formula & functional & result \\
\hline
substitutional Fe on the Mo site with an adjacent H adatom in freestanding single-layer 2H-MoS$_{2}$ & HSE06 & stable charge state at midgap Fermi level 0.00 e; largest stable q (signed) 1 e; most negative stable charge state -1 e \\
Ag_Se defect in a free-standing 2H-WSe$_{2}$ monolayer & r²SCAN+rVV10 & stable charge state at midgap Fermi level 0.00 e \\
Se_S defect in a free-standing 2H-WS$_{2}$ monolayer & dielectric-dependent range-separated hybrid r²SCAN & stable charge state at midgap Fermi level 0.00 e; q of the only stable charge state 0.00 e \\
Co_ad on free-standing ML h-BN & rev-vdW-DF2 & stable charge state at midgap Fermi level 0.00 e \\
isolated copper adatom on an unsupported 2H-MoTe$_{2}$ monolayer & HSE06 & stable charge state at midgap Fermi level 1 e; largest stable q (signed) 1 e; most negative stable charge state -1 e \\